Calculated properties

With r2SCAN+D3, we obtain for HfNI (hafnium nitride iodide) (Pmmn) a density of 7.42 g/cm³.